Compound	Case	Theory	Remark	Result
SiHI2 adsorbed on Si-terminated CoSi2(111) precovered with 9.0 Cl per nm²	1.12 nm² surface supercell	RPBE//rev-vdW-DF2	the same calculation in rev-vdW-DF2 missed its lab check on clean surfaces; an adsorbed state may be short-lived; may include a further rebuilding of the surface	adsorption energy difference from the bare surface (positive if weaker) 3.56 eV
theta-aluminium oxide	substitutional Mg impurity at the Al site next to a substitutional N impurity at the O site (MgAl–NO), charge +1, spin 1/2, on the O site with 3 Al at a mean 1.83 Å and the Al site with 6 O at a mean 1.93 Å, about C1 symmetry, nucleus: O with 3 Al at 1.73 to 1.87 Å, 2.71 Å from the atom with the most spin	HSE06	-	¹⁷O principal hyperfine coupling constant (smallest in magnitude) -2.76 MHz; ¹⁷O HFC principal value Aii (second largest in magnitude) -2.85 MHz; ¹⁷O A-tensor eigenvalue of largest magnitude -15.1 MHz; core correction A1c to the ¹⁷O Fermi-contact hyperfine coupling 3.02 MHz
normal near-interfacial Si-Si bond (F added) in SiO2-on-Si(001) model 2	1.9 Å from interface 1 on the Si side	r2SCAN	one site in one model; not checked against measurements	binding energy Eb (> 0 if bound) with respect to the F interstitial 7.2 Å deep in Si, for EF at the Si VBM 1.58 eV; BE vs. interstitial F at depth 7.2 Å in Si (EF at Si midgap, positive = bound) 1.58 eV
orthorhombic (Pca2_1) Hf0.5Zr0.5O2(001) ferroelectric capacitor with Mo(110) electrodes at zero bias	abrupt-interface single-domain slab with 8 cation planes, ordered cation arrangement, +2% equibiaxial strain, film lattice imposed in plane on bcc Mo, zero of polarization at cubic fluorite	r2SCAN+rVV10	this method missed its lab check; includes any change in the interface's bonding	change in electron Schottky barrier height on polarization reversal (P away from minus toward the electrode) -0.14 eV; eff. screening length -0.012 Å
MoCl4* dissociation to MoCl3* + Cl* on the (112) face of Si-terminated tetragonal MoSi2 carrying 6.5 CH3 per nm²	1.24 nm² surface supercell	harmonic transition-state theory on optB88-vdW//rev-vdW-DF2	the same calculation in rev-vdW-DF2 missed its lab check on clean surfaces' barriers; the layer has a lower arrangement that the search missed; the surface itself rearranges; the layer rearranges into a higher form than its reference, and a lower one may exist; may include a further rebuilding of the surface; may be too fast, as any rise to the separated fragments isn't counted	log10 of the reactive sticking probability at 300 °C, assuming no blocking by the layer -1.5
Cu at the coincidence interface of Ir(111) with N-terminated WC-type TaN(0001)	substituting on the most open Ir site, one solute atom per 1.02 nm², matched at 16:13 surface cells, rotated by 13.9°, TaN strained by 2.7% and 2.7%	r2SCAN	not checked against measurements; an idealized interface, with no sites tried inside the TaN	dopant or impurity segregation energy, bulk Ir substitutional site as zero (negative if trapped) -0.70 eV
gas-phase formation of Al(C2H5)2(CH3S) and C2H6 from Al(C2H5)3 and CH3SH by protonolysis	-	transition-state theory with Eckart tunneling on r2SCAN-D4//ωB97X-D3(BJ)	the same calculation in ωB97M-V missed its lab check on rates	log10 k at 100 °C (high-pressure limit, k in cm³ molecule⁻¹ s⁻¹) -13.0; log10 k at 200 °C (high-pressure limit, k in cm³ molecule⁻¹ s⁻¹) -13.4; log10 k at 300 °C (high-pressure limit, k in cm³ molecule⁻¹ s⁻¹) -13.6; log10 k at 400 °C (high-pressure limit, k in cm³ molecule⁻¹ s⁻¹) -13.7
bare NiAl(110)	ordered monolayer of the alkyne C8H6 (R-C≡CH → RCC* + ½ H2, R = phenyl), 3.46 molecules per nm², 2 per cell	rev-vdW-DF2	this kind of calculation missed its lab check; such changes were mostly too negative	coating-induced work function change -1.52 eV